Computed values

formula, symmetry, theory, result, lab value
Zn6TeS4Se, Cm, r2SCAN meta-GGA, crystal density 4.697 g/cc; mean NN distance 2.372 Å; cell parameter a 6.787 Å; unit-cell parameter b 11.77 Å; lattice constant c 6.436 Å; β (conventional cell) 90.00 degrees, -
LaAlSn, P-6m2, DFT (PBEsol), "crystal density 6.125 g/cc; mean NN distance 2.891 Å; cell parameter a 4.572 Å; lattice constant c 4.262 Å; ⟨dNN⟩ (Sn site, 3-fold coordination) 2.640 Å", -
Rb2NaLiZn2Se4, C222, HSE06 hybrid DFT, "crystal density 4.115 g/cc; mean NN distance 2.758 Å; cell parameter a 6.046 Å; unit-cell parameter b 14.30 Å; lattice constant c 6.045 Å; ⟨dNN⟩ (Rb site, 20-fold coordination) 3.999 Å", -
ScInAu2O6, P2/m, r2SCAN meta-GGA, crystal density 8.242 g/cc; mean NN distance 2.017 Å; cell parameter a 6.489 Å; unit-cell parameter b 3.187 Å; lattice constant c 6.496 Å; β (conventional cell) 103.0 degrees, -
Mg2Sn3, R-3m, DFT (PBEsol), "crystal density 5.534 g/cc; mean NN distance 3.137 Å; cell parameter a 3.314 Å; lattice constant c 38.32 Å; ⟨dNN⟩ (Sn site, 12-fold coordination) 3.272 Å", -
MgZn3O4, P-4m2, r2SCAN meta-GGA, "crystal density 5.004 g/cc; mean NN distance 1.969 Å; cell parameter a 3.230 Å; lattice constant c 9.047 Å; ⟨dNN⟩ (O site, 4-fold coordination) 1.972 Å", -
TiRe3S5Te3, P3m1, r2SCAN+D3(BJ), "crystal density 7.733 g/cc; mean NN distance 2.472 Å; cell parameter a 3.350 Å; lattice constant c 25.40 Å; ⟨dNN⟩ (Re site, 6-fold coordination) 2.502 Å", -
Pt3Pd3Ag3InGa2, Cmm2, DFT (PBEsol), crystal density 13.27 g/cc; mean NN distance 2.659 Å; cell parameter a 4.149 Å; unit-cell parameter b 12.41 Å; lattice constant c 7.204 Å; average nearest-neighbor distance around Ga (CN = 12) 2.735 Å, -
In4NP2As, Pm, r2SCAN meta-GGA, crystal density 5.405 g/cc; mean NN distance 2.378 Å; cell parameter a 6.612 Å; unit-cell parameter b 4.029 Å; lattice constant c 7.038 Å; β (conventional cell) 90.38 degrees, -
CsSrInBr6, P312, r2SCAN meta-GGA, crystal density 3.481 g/cc; mean NN distance 2.848 Å; cell parameter a 7.517 Å; lattice constant c 7.942 Å; average distance from the Br site to the atoms in its nearest-neighbour shell 2.705 Å, -
Ga2Ge2O7, C2/m, HSE06 hybrid DFT, crystal density 5.322 g/cc; mean NN distance 1.782 Å; cell parameter a 6.095 Å; unit-cell parameter b 8.477 Å; lattice constant c 4.891 Å; β (conventional cell) 101.6 degrees, -
HfGe5N8, F-43m, r2SCAN meta-GGA, crystal density 7.357 g/cc; mean NN distance 1.965 Å; cell parameter a 8.388 Å; average nearest-neighbor distance around Ge (CN = 4) 1.983 Å; average nearest-neighbor distance around Hf (CN = 4) 2.010 Å, -
half-Heusler LiCdP, -, DFT (PBEsol), "crystal density 4.522 g/cc; mean NN distance 2.617 Å; cell parameter a 6.044 Å; ⟨dNN⟩ (P site, 8-fold coordination) 2.617 Å", a = 6.087 Å (MgAgAs type)
SbAs5P6, P31m, r2SCAN+D3(BJ), crystal density 3.990 g/cc; mean NN distance 2.387 Å; cell parameter a 6.032 Å; lattice constant c 9.010 Å; average nearest-neighbor distance around As (CN = 3) 2.373 Å; average nearest-neighbor distance around Sb (CN = 3) 2.554 Å, -
VW2NbSi8, P4/mmm, r2SCAN meta-GGA, "crystal density 7.548 g/cc; mean NN distance 2.578 Å; cell parameter a 3.203 Å; lattice constant c 15.79 Å; ⟨dNN⟩ (Nb site, 10-fold coordination) 2.668 Å", -
LaPtZn, P63/mmc, r2SCAN meta-GGA, "crystal density 9.881 g/cc; mean NN distance 2.789 Å; cell parameter a 4.448 Å; lattice constant c 7.835 Å; ⟨dNN⟩ (La site, 12-fold coordination) 3.230 Å", -